DFT results

Crystal & Space group & Functional & Result \\
\hline
Pd₈As₂Te & C2/m & r²SCAN & bulk modulus 136 GPa \\
Sb₃O₄Cl & P2/c & r2SCAN shifted to the HSE06 gap & refractive index at 589 nm (along b) 2.22; refractive index at 589 nm (at 36° from c) 2.24; refractive index at 589 nm (at 41° from a) 2.26 \\